Calculated properties

Task: estimate the r²SCAN, for the best-conducting or the mean polarisation result for SrHgSn (P63mc, #186) (remark: above a zero of ε1 at 0.34 eV that is too damped to count).
Answer: lowest plasmon energy for the most conductive or the average polarisation 10.51 eV